Simulation summary

MnZrGe in Pnma, neutral Mn vacancy defect (Vac_{Mn}), Mn-rich / DFT (r2SCAN) / formation energy E_f: 1.72 eV
AgInTeSe in I212121, neutral Te vacancy, Te-rich / r2SCAN+rVV10 / formation energy E_f: 1.93 eV
alpha-lead monoxide in P4/nmm, neutral O vacancy defect (Vac_{O}), O-rich / r2SCAN+rVV10 / formation energy E_f: 3.82 eV
ordered AgGaTe0.5S1.5 in C2, neutral Ag vacancy defect (Vac_{Ag}), Ag-rich / r2SCAN+rVV10 / formation energy E_f: 0.76 eV
Pd6SrSb4 in P-6m2, neutral Sb vacancy defect (Vac_{Sb}), Sb-rich / DFT (r2SCAN) / formation energy E_f: 1.53 eV
lithium niobate-type magnesium metagermanate, neutral O vacancy defect (Vac_{O}), O-rich / DFT (r2SCAN) / formation energy E_f: 4.91 eV
ScAgIn2 in P4/mmm, neutral In vacancy, In-rich / DFT (r2SCAN) / formation energy E_f: 1.60 eV
stannite Cu2ZnSiTe4 in I-42m, neutral Cu vacancy, Cu-rich / DFT (r2SCAN) / formation energy E_f: 0.10 eV
Sr2HfO4 in P42/ncm, neutral O vacancy, O-rich / DFT (r2SCAN) / formation energy E_f: 6.69 eV
SnIn2Te in Cmcm, neutral Te vacancy defect (Vac_{Te}), Te-rich / r2SCAN+rVV10 / formation energy E_f: 1.28 eV
ZrSe3 (zirconium triselenide) in P21/m, neutral Se vacancy defect (Vac_{Se}), Se-rich / HSE06+D3 / formation energy E_f: 0.91 eV
InAuO2 in P63/mmc, neutral O vacancy defect (Vac_{O}), O-rich / DFT (r2SCAN) / formation energy E_f: 2.70 eV
In3AgSb2Te2 in P-4m2, neutral Ag vacancy defect (Vac_{Ag}), Ag-rich / r2SCAN+rVV10 / formation energy E_f: 0.37 eV
Al10ZnO16 in Cm, neutral O vacancy defect (Vac_{O}), O-rich / DFT (r2SCAN) / formation energy E_f: 5.40 eV
ZnPdSr2 in Amm2, neutral Zn vacancy defect (Vac_{Zn}), Zn-rich / DFT (r2SCAN) / formation energy E_f: 0.86 eV
CdBa2S3 in Pnma, neutral S vacancy defect (Vac_{S}), S-rich / r2SCAN+rVV10 / formation energy E_f: 3.34 eV
Ni3CuO6 in R3, neutral O vacancy defect (Vac_{O}), O-rich / DFT (r2SCAN) / formation energy E_f: 1.91 eV
CaBe2N2 in P-3m1, neutral N vacancy, N-rich / DFT (r2SCAN) / formation energy E_f: 4.86 eV
zircon-type thorium germanate, neutral O vacancy defect (Vac_{O}), O-rich / hybrid DFT (HSE06) / formation energy E_f: 4.09 eV
AgIn3As2Te2 in P-4m2, neutral Te vacancy, Te-rich / r2SCAN+rVV10 / formation energy E_f: 2.12 eV
Hf3Sr2O8 in C2/m, neutral Hf vacancy defect (Vac_{Hf}), Hf-rich / B3LYP / formation energy E_f: 15.30 eV
Ba2SiTe4 in P21/m, neutral Te vacancy, Te-rich / DFT (r2SCAN) / formation energy E_f: 1.72 eV
Cr3ScMg2S8 in R-3m, neutral Cr vacancy defect (Vac_{Cr}), Cr-rich / DFT (r2SCAN) / formation energy E_f: 6.04 eV
PtRbSi in Cmce, neutral Pt vacancy defect (Vac_{Pt}), Pt-rich / DFT (r2SCAN) / formation energy E_f: 3.12 eV